Simulation summary

formula, symmetry, system, theory, remark, result, observed
Tl₃TaSe₄ (thallium tantalum selenide), I4̄3m, -, r²SCAN, -, electron density-of-states effective mass 4.32 m₀; DOS effective mass m_d* for holes 4.07 m₀; minimum CB to CB+1 separation ΔE_min around the CBM 0.00 eV; lightest principal electron mass 1.00 m₀; electron effective mass in the heaviest direction 1.00 m₀; splitting between the spin-up and spin-down conduction band minima 0.00 eV, -
Sr4Se3, R-3m, -, r²SCAN+rVV10, -, magnetic moment per atom 0.00 μB per atom, -
Ta3AlC2, P63/mmc, interstitial H, r²SCAN, -, H binding energy (one added atom) -0.51 eV; volume occupied by a single inserted H atom 1.3 Å^3; total magnetic moment of the cell with one extra H atom relative to the pristine cell 0.00 μ_B, -
IrAl₂O₆(110) surface, P4₂/mnm, -, RPBE, -, hydrogen adsorption energy calculated with the RPBE functional -1.33 eV; ΔE_CH₃* (RPBE) -0.06 eV; DFT-RPBE adsorption energy of atomic hydrogen minus that of CH₃ -1.27 eV, -
Sm₃OSF₅, Pm, -, GW (G0W0 from r²SCAN), 4f levels left out, calculated band gap 5.94 eV, -
Pr₂CaTe₄, I4̄2d, -, r²SCAN+rVV10, -, G 27 GPa; Young's modulus (Y) 69 GPa, -
Zn₃PtCa₄, Pmm2, v_Zn×, r²SCAN, -, net magnetic moment of the vacancy supercell relative to the pristine supercell 0.00 μ_B, -
Pt₉Mn₂Ta(111) surface, P4/mmm, -, r²SCAN, -, workfunction 4.79 eV, -
TiTe₃O₈ (titanium tellurite), Ia3̄, nonmagnetic calculation, HSE, -, calculated band gap 4.19 eV, -
ScSbO₄(110) surface, Pbcn, -, r²SCAN+rVV10, -, surface energy σ 1.20 J m⁻², -
Mg₅SeS₄, I4/mmm, -, r²SCAN, -, ε_∞ (r2SCAN) 5.06, -
HgAg₁₆Sr₂, R3m, -, r²SCAN, -, ρ 9.07 g/cm^3; signed distance to the hull of all other phases (positive above) 16 meV per atom; cohesive energy E_c 2.74 eV/atom; D(E_F) 0.32 per eV per atom, -
GaNdSb₂, I4̄2d, -, r²SCANh, 4f levels left out, calculated band gap 0.00 eV, -
SnZnAsP, I2₁2₁2₁, Cuᵢ, "the study of a defect (r²SCAN, against HSE06's band edges)", -, "energy of formation of the defect with the Fermi energy at the gap centre, in the growth limit that favours it 1.21 eV; interstitial formation energy at mid-gap (elemental reference) 1.21 eV", -
IrFeO₄(010) surface, Cmmm, -, RPBE, -, ΔE_OH* (RPBE) 1.26 eV, -
Pd₄H, Pm3̄m, -, r²SCAN, the magnetic order is undecided, magnetic moment per atom 0.17 μB per atom, -
brownmillerite GaMnSr₂O₅, -, -, r²SCAN, -, ρ 5.27 g/cm^3; signed distance to the hull of all other phases (positive above) 2 meV per atom; cohesive energy E_c 5.25 eV/atom, -
zinc-blende gallium arsenide, F4̄3m, -, HSE, -, calculated smallest valence-to-conduction band separation at the same k-point 1.28 eV; ρ 5.24 g/cm^3; signed distance to the hull of all other phases (positive above) -451 meV per atom, "band gap = 1.42 eV (cubic, direct), density = 5.34 g/cm³ (single crystal)"
η-Ni₂Nb₄C(111) surface, -, -, r²SCAN, -, non-dissociative H₂O adsorption energy with the r2SCAN functional -1.11 eV, -
CoSmGe, Pnma, -, r²SCAN, -, transport spin polarisation P_t (negative for minority spin) 0.00 %; ħω_p (minimum over directions) 1.34 eV; free-carrier plasma frequency along the direction where it is highest 1.82 eV; ρλ product 36.3 10⁻¹⁶ Ω m²; minimum ρλ over the transport axes 28.8 10⁻¹⁶ Ω m²; resistivity scaling figure of merit ρ_0 × λ (worst axis) 47.7 10⁻¹⁶ Ω m², -
Mg2Co5B4, Fmmm, (130) surface, r²SCAN, -, surface energy σ 2.18 J m⁻², -
SnEr₂I₂, R3̄m, -, HSE, 4f levels left out, calculated smallest valence-to-conduction band separation at the same k-point 0.88 eV, -
Hf₄C₃, C2/c, -, r²SCAN, -, heat of formation -1.00 eV/atom, -
perovskite VScO₃, -, -, HSE, -, calculated band gap 2.71 eV, -